LaCuSe$_2$ (P2$_1$/c, No. 14) by HSE -> calculated band gap 1.72 eV
Bi2O2Te (I4/mmm) by QSGW -> calculated band gap 0.53 eV
Li$_7$Ge$_2$ (Cmmm, No. 65) by GGA-PBE -> calculated band gap 0.00 eV
CaCuO$_2$Br (Cmcm, No. 63) by DD-r2SCANH with spin-orbit coupling -> calculated band gap 2.90 eV